{"formula": "Mg2HfIr3", "sg": "Cmmm", "xc": "DFT-r2SCAN", "hafnium 5d density of states at the Fermi energy per eV per hafnium atom": 0.23, "iridium 5d density of states at the Fermi energy per eV per iridium atom": 0.23}
{"formula": "Ga₂Ir₃La₅", "sg": "I2₁3", "xc": "DFT-r2SCAN", "number of electrons in occupied 4s states per Ga atom": 1.2, "occupied Ga 4s band centre relative to EF [eV]": -6.53, "number of electrons in occupied 4p states per Ga atom": 2.1, "occupied Ga 4p band centre relative to EF [eV]": -2.41}
{"formula": "CsYMnBr6", "sg": "P312", "xc": "r2SCAN+U+rVV10", "average volume per atom [A^3/atom]": 38.6}
{"formula": "WMo8", "sg": "I4/mmm", "xc": "DFT-r2SCAN", "real permittivity ε′ at 633 nm": 3.5, "absorptive part ε2 of the complex permittivity for 633 nm light": 31}
{"formula": "CrSr₂O₅", "sg": "C2/m", "xc": "DFT-r2SCAN", "effective mass of holes in the b direction [m0]": 1.1, "valence-band hole effective mass at an angle of 10° to c [m0]": 13}
{"formula": "In₂CdBr₄", "sg": "Pbam", "xc": "r2SCAN+rVV10", "energy above the ground-state hull [meV per atom]": 21, "cohesive energy [eV/atom]": 2.65, "ρ_calc [g cm⁻³]": 4.92}
{"formula": "AlGa₂V", "sg": "I4̄m2", "xc": "DFT-r2SCAN", "mean Bader atomic volume of vanadium [Å³]": 12.2, "mean Bader atomic volume of gallium [Å³]": 17.5, "mean Bader atomic volume of aluminum [Å³]": 10.1}
{"formula": "ZrIrPtZn", "sg": "I-4m2", "xc": "DFT-r2SCAN", "number of electrons in occupied 3d states per Zn atom": 9.9, "occupied Zn 3d band centre relative to EF [eV]": -7.45}
{"formula": "PrPtF7", "sg": "P21/c", "xc": "DFT-r2SCAN", "bulk elastic modulus [GPa]": 45}
{"formula": "Sn₄SbSeS₂", "sg": "P2/m", "xc": "r2SCAN+rVV10", "electronic density of states at the Fermi level N(EF) [per eV per atom]": 0.34}
{"formula": "PtPdLaSr", "sg": "Amm2", "xc": "DFT-r2SCAN", "strontium 4d density of states at the Fermi energy per eV per strontium atom": 0.49, "lanthanum 5d density of states at the Fermi energy per eV per lanthanum atom": 0.85, "lanthanum 4f density of states at the Fermi energy per eV per lanthanum atom": 0.081, "palladium 4d density of states at the Fermi energy per eV per palladium atom": 0.085, "platinum 5d density of states at the Fermi energy per eV per platinum atom": 0.12}
{"formula": "GaIr₂Sc₆", "sg": "Immm", "xc": "DFT-r2SCAN", "average QTAIM charge of Sc [e]": 1.27, "average QTAIM charge of Ir [e]": -2.70, "average QTAIM charge of Ga [e]": -2.22}
{"formula": "VFe8", "sg": "I4/mmm", "xc": "DFT-r2SCAN", "imaginary part of the interband dielectric function at 3 eV": 19, "imaginary part of the interband dielectric function at 5 eV": 6.3}
{"formula": "Al₈Fe₄Yb", "sg": "I4/mmm", "xc": "DFT-r2SCAN", "free-carrier plasma frequency [eV]": 3.65, "vF,rms [×10⁵ m/s]": 3.82, "product of resistivity and mean free path [×10⁻¹⁶ Ω m²]": 16.3, "lowest Drude plasma frequency [eV]": 2.91, "largest intraband plasma frequency [eV]": 3.97, "resistivity–mean free path product along the best axis [×10⁻¹⁶ Ω m²]": 13.9}
{"formula": "C₁₀H₈N₆", "sg": "P2₁", "xc": "r2SCAN+rVV10", "11 component of the elastic stiffness tensor in Voigt notation [GPa]": 21.3, "12 component of the elastic stiffness tensor in Voigt notation [GPa]": 8.3, "13 component of the elastic stiffness tensor in Voigt notation [GPa]": 6.9, "22 component of the elastic stiffness tensor in Voigt notation [GPa]": 32.1, "23 component of the elastic stiffness tensor in Voigt notation [GPa]": 17.3, "33 component of the elastic stiffness tensor in Voigt notation [GPa]": 33.1}
{"formula": "VTiNa₂O₅", "sg": "Cmc2₁", "xc": "DFT-HSE06", "calculated band gap [eV]": 3.25}